crystal	symmetry	case	method	theoretical Eg [eV]
Fe1 Hf2 Mn3	R-3m, No. 166	+2.25% biaxial strain in the (10-10) plane	BEEF-vdW	0.00
Al4 As5 B2 Sb1	P3m1, No. 156	on the lattice of Ga4B2As5Sb	rSCAN	0.00
C6H6Se4	P21, No. 4	-	rVV10	0.65
GaAsO4 (gallium orthoarsenate)	C2221, No. 20	-	HSE06	5.43
MnCoLi2	P4/mmm	-	r2SCAN	0.00
Cr1 Hf4 N4	I4/m, No. 87	-	HSE06	0.00
As2 Ga3 P1	C2/m, No. 12	C2/m order with 56% unlike pairs	r2SCAN	0.00
Li3PdGa2Al3	P-62m	-	HSE06	0.00